Compound  Space group  Functional  Result
In$_{14}$SbSn  No. 38  r2SCAN meta-GGA  In 5s orbital occupancy per atom 1.3; indium 5s band centre (filled states only, Fermi level at zero) -4.68 eV; In 5p orbital occupancy per atom 1.7; indium 5p band centre (filled states only, Fermi level at zero) -3.49 eV; Sn 5s orbital occupancy per atom 1.5; tin 5s band centre (filled states only, Fermi level at zero) -6.67 eV
CaCoGeO4  Pnma  r2SCAN+U  magnetization 0.39 T